Simulation summary

Ca4La in R-3m, (11-20) face, 5.7-Å-thick slab
functional: r2SCAN+SOC
remark: doubtful: it includes the strain energy of another functional's geometry
surface energy: 0.6 J/m2

VRh7 in Fm-3m, neutral Rh-on-V antisite, 32-atom cell, Rh-rich
functional: PET-OMat-S (machine-learned potential)
formation energy: 0.0 eV